DFT results

crystal	symmetry	system	functional	wavenumber below which modes carry 50% of the heat in a polycrystal with 100 nm grains [cm⁻¹]	wavenumber below which modes carry 90% of the heat in a polycrystal with 100 nm grains [cm⁻¹]
K2Ti4O9	C2/m	at 300 K	r2SCAN meta-GGA	100	413